{"compound": "tetragonal Ni8Al", "space_group": "I4/mmm, no. 139", "system": "neutral Ni vacancy (V_Ni) (next to 1 Al and 11 Ni), 27 atoms per supercell", "method": "GGA-PBEsol", "density of states within about 0.4 eV of the Fermi energy [states/eV per atom]": 1.491, "spin polarization near EF [%]": -36.37, "net spin magnetization integrated over the cell [μ_B]": 8.012, "largest local magnetic moment (spin contribution) [μ_B]": 0.452}
{"compound": "orthorhombic BaSr2O3", "space_group": "Immm, no. 71", "system": "(100) face, t_film = 9.2 Å", "method": "LDA", "calculated Eg [eV]": 1.58}